First-principles data

crystal & space group & case & functional & remark & directionally averaged hole effective mass (harmonic mean) [m_0] \\
\hline
AlNbO$_4$ & No. 115 & at 2 GPa & DFT-PBE & doubtful & 1.055 \\
La2LuAlO6 & Cm & - & DFT-PBE & - & 1.950 \\